First-principles data

| Formula | Symmetry | System | Method | Frequency at 50% cumulative lattice thermal conductivity for 100 nm grains [cm⁻¹] | Frequency at 90% cumulative lattice thermal conductivity for 100 nm grains [cm⁻¹] |
|---|---|---|---|---|---|
| Ca2La3Sb3O14 | R-3m | at 600 K | r2SCAN | 75 | 353 |
| cobalt silicofluoride | #148 | at 600 K | r2SCAN+U | 72 | 401 |
| Cd2As3I | #15 | at 300 K | r2SCAN+rVV10 | 33 | 131 |
| Ba3Hf2O5S2 | #139 | at 300 K | r2SCAN | 95 | 276 |
| zircon dysprosium orthovanadate | - | at 600 K | r2SCAN | 73 | 318 |
| MnPd3O8 | #166 | at 600 K | r2SCAN | 117 | 267 |
| CsAs4O6I | #191 | at 600 K | r2SCAN+rVV10 | 113 | 226 |
| CoSbS3 | Pnma | at 300 K | r2SCAN | 105 | 194 |